gaseous Ni(CO)2(py), name: dicarbonyl(pyridine)nickel by binary-encounter-Bethe (BEB) theory on Hartree-Fock orbitals with an ωB97M-V threshold (remark: not checked against measurements; its ionization threshold is unsure; Hartree-Fock's electronic state may differ from DFT's) => total electron-impact ionization cross section at 8 eV 0.144 Å², total electron-impact ionization cross section at 10 eV 0.366 Å², total electron-impact ionization cross section at 12 eV 0.956 Å², total electron-impact ionization cross section at 15 eV 2.14 Å², total electron-impact ionization cross section at 20 eV 5.14 Å², total electron-impact ionization cross section at 30 eV 11.0 Å²
polar orthorhombic (Pca21) Hf0.5Zr0.5O2 with Sc on 6.25% of the cation sites and compensating vacancies on 1.56% of the O sites, film orientation (111), biaxial strain +2%, one Hf15Zr15Sc2O63 SQS, switching path: uniform, polar ↔ spacer layer swap by r2SCAN+rVV10 => volume per cation site (at the transition state) 33.96 Å³, calculated band gap (at the transition state) 4.21 eV
electron-impact dissociative attachment of AlCl2(NiPr2) gas forming AlCl(NiPr2) and Cl⁻ by B2GP-PLYP-D3(BJ)//ωB97X-D3(BJ) (remark: not checked against measurements) => thermochemical threshold energy at 0 K 1.54 eV
gaseous AlMe(OH)⁻, singlet, anion of: hydroxo(methyl)aluminium by ωB97X-D3(BJ) => Hirshfeld charge on the Al atom -0.22 e, Hirshfeld charge on the methyl ligand -0.39 e, Hirshfeld charge on the hydroxo ligand -0.39 e